| Formula | System | Method | Remark | Result |
|---|---|---|---|---|
| clean (0001) surface of hexagonal La2O3 | N atom (in C6H18HfN3; bonded to 2 C and Hf; one of 2 alike) of the adsorbed product of the step Hf(NMe2)4 → Hf(NMe2)3* + NMe2*, adsorbed at a surface density of 0.83 × 10¹⁴ per cm² | HSE06 ΔSCF on r²SCAN+rVV10 geometries | its lab check passed, but had no case like this; the product may have lower forms; a little less sure, as it converged slowly | N 1s core ionization energy (relative to the vacuum level of the surface with no adsorbate, calibrated using one experimental peak) 401.51 eV |
| (0001) face of ruthenium with 25% of its hcp hollows filled by oxygen in a 2×2 superstructure | N atom (bonded to H and 2 Si) of intact adsorbed SiMe3(NHSiMe3), adsorbed at a surface density of 0.99 × 10¹⁴ per cm² | r²SCAN ΔSCF on r²SCAN+rVV10 geometries | its lab check passed, but had no case like this | N 1s core-level binding energy (CLBE, Fermi-level reference, aligned to one measured peak) 397.51 eV |
| (101) surface of α-cristobalite SiO2 with a single-silanol density of 4.9 nm⁻² | N atom (in Cl2H2MoNO; bonded to 2 H and Mo; donating an H bond to O) of the adsorbed product of the step O-MoOCl3* + NH3 → O-MoOCl2(NH2)* + HCl (earlier: MoOCl4 binds at O-H and loses Cl as HCl), adsorbed at a surface density of 0.61 × 10¹⁴ per cm² | r²SCAN ΔSCF on r²SCAN+rVV10 geometries | its lab check passed, but had no case like this; the product may have lower forms; less sure, as electrons probably drifted into a level that the hole pulls down | N 1s core ionization energy (relative to the vacuum level of the surface with no adsorbate, calibrated using one experimental peak) 404.32 eV |
| bare a-InGaZnO4 surface | N atom (bonded to 2 C and Hf, and to Ga of the surface) of intact adsorbed HfCp(NMe2)3, adsorbed at a surface density of 0.86 × 10¹⁴ per cm² | PBEsol ΔSCF on r²SCAN+rVV10 geometries | its lab check passed, but had no case like this; one small patch, and a learned potential made the glass | N 1s core ionization energy (relative to the vacuum level of the surface with no adsorbate, calibrated using one experimental peak) 404.22 eV |
| pristine copper (111) substrate | N atom (bonded to 3 Si, and to Cu of the surface) of intact adsorbed trisilylamine, adsorbed at a surface density of 1.14 × 10¹⁴ per cm² | r²SCAN ΔSCF on r²SCAN+rVV10 geometries | its lab check passed, but had no case like this | N 1s core-level binding energy (CLBE, Fermi-level reference, aligned to one measured peak) 397.83 eV |
| distorted, bare (100) slab of cubic TaN | surface N atom (bonded to 4 Ta, and to Al of the adsorbate; 0.3 Å above the adsorbate-free surface's top heavy atom) beside intact adsorbed AlCl3, adsorbed at a surface density of 0.65 × 10¹⁴ per cm² | r²SCAN ΔSCF on r²SCAN+rVV10 geometries | its lab check passed, but had no case like this; the thin slab distorts; the surface is metastable, as it has a lower form; the slab is probably too thin, so it may be 0.4 eV off | N 1s core-level binding energy (CLBE, Fermi-level reference, aligned to one measured peak) 397.71 eV; binding energy offset of the nitrogen 1s photoemission peak from the substrate's own peak -0.71 eV; initial-state part of BE(N 1s) − BE(substrate N 1s) -0.92 eV; N 1s core-level shift from the substrate line (final-state part only) 0.21 eV |
| clean (001)-oriented C54 TiSi2 surface | N atom (in C8H21N2Si; bonded to H, C and Si, and to Ti of the surface; one of 2 alike) of reacted SiH2(NHtBu)2 (split into C8H21N2Si (on Si and Ti) and H (on Si)), adsorbed at a surface density of 0.64 × 10¹⁴ per cm² | PBEsol ΔSCF on r²SCAN+rVV10 geometries | its lab check passed, but had no case like this; the thin slab distorts; the surface is metastable, as it has a lower form; other products may be lower | N 1s core-level binding energy (CLBE, Fermi-level reference, aligned to one measured peak) 399.17 eV |
| β-Si3N4(0001) surface with 6.0 NH2 and 6.0 NH groups per nm² | surface N atom (bonded to 2 H and Si, and to Hf of the adsorbate; donating an H bond to N; level with the adsorbate-free surface's top heavy atom; one of 3 alike) beside the adsorbed product of the step N-H* + HfCl4 → N-HfCl3* + HCl, adsorbed at a surface density of 0.67 × 10¹⁴ per cm² | r²SCAN ΔSCF on r²SCAN+rVV10 geometries | its lab check passed, but had no case like this; the product may have lower forms | N 1s core ionization energy (relative to the vacuum level of the surface with no adsorbate, calibrated using one experimental peak) 402.24 eV; binding energy offset of the nitrogen 1s photoemission peak from the substrate's own peak 1.82 eV; initial-state part of BE(N 1s) − BE(substrate N 1s) 1.16 eV; N 1s core-level shift from the substrate line (final-state part only) 0.66 eV |
| bare (010) surface of NiSi (space group Pnma, b < a and b < c) | N atom (bonded to N) of intact adsorbed N2, adsorbed at a surface density of 0.89 × 10¹⁴ per cm² | r²SCAN ΔSCF on r²SCAN+rVV10 geometries | its lab check passed, but had no case like this; the thin slab distorts; the surface is metastable, as it has a lower form | N 1s core-level binding energy (CLBE, Fermi-level reference, aligned to one measured peak) 399.58 eV |
| pristine iridium (111) substrate | N atom (bonded to N and O) of intact adsorbed N2O, adsorbed at a surface density of 0.98 × 10¹⁴ per cm² | RPBE ΔSCF on r²SCAN+rVV10 geometries | at best metastable, as a reacted form is lower | N 1s core-level binding energy (CLBE, Fermi-level reference, aligned to one measured peak) 399.25 eV |
| TiN(111), with a full layer of O in the places of the next N | - | RPBE ΔSCF on r²SCAN+rVV10 geometries | its lab check passed, but had no case like this; an idealized termination | bulk N 1s binding energy (interior line, referenced to the Fermi level, calibrated to one measured line) 397.22 eV |
| SiO2 on polar GaN surfaces | mean line of the regular N atoms inside the GaN in a stack | PBEsol ΔSCF on HSE06 geometries | one small model of the interface | N 1s line position on the binding-energy scale (GaN VBM at zero, calibrated to one measured line) 396.26 eV |
| amorphous HfO2 with 6.7 OH groups/nm² | N atom (in C8H25N4Sn; bonded to 2 C and Sn; accepting an H bond from O) of reacted Sn(NMe2)4 (turned into C8H25N4Sn (with H from the slab, on Hf and O)), adsorbed at a surface density of 0.84 × 10¹⁴ per cm² | r²SCAN ΔSCF on r²SCAN+rVV10 geometries | its lab check passed, but had no case like this; one small patch, and a learned potential made the glass; other products may be lower | N 1s core ionization energy (relative to the vacuum level of the surface with no adsorbate, calibrated using one experimental peak) 402.82 eV |
| (2×1)-reconstructed Si(100) surface with one Si–OH and one Si–H per dimer, all Si–OH on the same side of the row | N atom (in C2H6N; bonded to 2 C, and to Si of the surface) of reacted Sn(NMe2)4 (split into C6H19N3Sn (with H from the slab, on Si) and C2H6N (on Si)), adsorbed at a surface density of 0.85 × 10¹⁴ per cm² | HSE06 ΔSCF on r²SCAN+rVV10 geometries | its lab check passed, but had no case like this; other products may be lower | N 1s core ionization energy (relative to the vacuum level of the surface with no adsorbate, calibrated using one experimental peak) 403.01 eV |
| p(2×1)-O/Mo(110) (0.5 ML, threefold hollow) | N atom (in H3N2; bonded to 2 H and N, and to Mo of the surface) of the adsorbed product of the step N2H4 → NHNH2* + H* (N2H4 dissociates at a bond to H), adsorbed at a surface density of 0.89 × 10¹⁴ per cm² | r²SCAN ΔSCF on r²SCAN+rVV10 geometries | the product may have lower forms | N 1s core-level binding energy (CLBE, Fermi-level reference, aligned to one measured peak) 400.62 eV |
| pristine NiAl(110) | N atom (bonded to 2 H and C, and to Al of the surface) of intact adsorbed tBuNH2, adsorbed at a surface density of 1.08 × 10¹⁴ per cm² | PBEsol ΔSCF on r²SCAN+rVV10 geometries | its lab check passed, but had no case like this | N 1s core-level binding energy (CLBE, Fermi-level reference, aligned to one measured peak) 399.86 eV |
| GaN(0001), with three F for every four top Ga atoms | surface N atom (bonded to 4 Ga; 2.6 Å below the surface's top heavy atom; one of 5 alike) | PBEsol ΔSCF on r²SCAN+rVV10 geometries | its lab check passed, but had no case like this; the slab has an unscreened polarization field | N 1s CEBE (vs. vacuum, calibrated to one measured line) 404.01 eV |
| HfO2 (amorphous) contacted on both sides by TiN(001) | N atom (bonded to 1 Al at 2.06 Å and 4 Ti at 2.08 to 2.16 Å; bonded to the added Al; in the electrode's outer plane) at Al on Ti's site (0.3 Å outside the electrode's outer plane) in a stack | LAK ΔSCF on r²SCAN geometries | atoms' shifts narrowly missed their lab check; one small model of the interface; the stack has a lower, rebuilt form | N 1s core-electron binding energy (CEBE) from the Fermi level, with one-line calibration to experiment 396.41 eV; ΔEB(N 1s) relative to the electrode-interior average without the defect -0.65 eV |
| bare AlN(10-10) | surface N atom (bonded to H and 3 Al; level with the adsorbate-free surface's top heavy atom) beside reacted HCl (split into Cl (on Al) and H (on N)), coverage 1.08 per nm² | HSE06 ΔSCF on r²SCAN+rVV10 geometries | its lab check passed, but had no case like this; other products may be lower | N 1s core ionization energy (relative to the vacuum level of the surface with no adsorbate, calibrated using one experimental peak) 402.25 eV; binding energy offset of the nitrogen 1s photoemission peak from the substrate's own peak 1.13 eV |
| hydroxylated w-ZnO(0001) with a bridging OH coverage of 5.6 nm⁻² | N atom (in C6H18HfN3; bonded to 2 C and Hf, and to Zn of the surface; one of 2 alike) of the adsorbed product of the step O-H* + Hf(NMe2)4 → O-Hf(NMe2)3* + HNMe2, adsorbed at a surface density of 0.92 × 10¹⁴ per cm² | HSE06 ΔSCF on r²SCAN+rVV10 geometries | its lab check passed, but had no case like this; the slab has an unscreened polarization field; the slab's own field lowers the top's lines by roughly 0.2 eV against the substrate's; the product may have lower forms | N 1s core ionization energy (relative to the vacuum level of the surface with no adsorbate, calibrated using one experimental peak) 400.93 eV |
| pristine aluminum (111) substrate | N atom (bonded to 2 C and Hf; one of 2 alike) of intact adsorbed Hf(NMe2)4, adsorbed at a surface density of 0.91 × 10¹⁴ per cm² | r²SCAN ΔSCF on r²SCAN+rVV10 geometries | its lab check passed, but had no case like this; the hole is probably overscreened in this small cell; a charge-transfer final state, so the main line may lie higher | N 1s core-level binding energy (CLBE, Fermi-level reference, aligned to one measured peak) 398.61 eV |
| (001) silicon with a nitrided SiO2 dielectric | N atom (bonded to 3 Si at 1.72 to 1.80 Å; 3.5 Å from the defect's centre; 0.4 Å into the amorphous SiO2 from the interface) at a Si dangling bond (backed by three Si) (charge 0; spin moment 1 μB; 1.4 Å into the Si from the interface) in a stack | PBEsol ΔSCF on HSE06 geometries | atoms' shifts narrowly missed their lab check; one small model of the interface; the mean of any spin-split line | XPS binding energy of N 1s from the silicon valence-band edge, calibrated to a single measured peak 397.89 eV |
| clean (0001) face of Al2O3 in the alpha phase | N atom (bonded to 3 C, and to Al of the surface) of intact adsorbed NMe3, adsorbed at a surface density of 0.73 × 10¹⁴ per cm² | PBEsol ΔSCF on r²SCAN+rVV10 geometries | - | N 1s core ionization energy (relative to the vacuum level of the surface with no adsorbate, calibrated using one experimental peak) 406.16 eV |
| pristine RuAl(110) | N atom (bonded to 2 C and Si) of intact adsorbed SiH3(NEt2), adsorbed at a surface density of 1.00 × 10¹⁴ per cm² | PBEsol ΔSCF on r²SCAN+rVV10 geometries | its lab check passed, but had no case like this; at best metastable, as a reacted form is lower | N 1s core-level binding energy (CLBE, Fermi-level reference, aligned to one measured peak) 398.70 eV |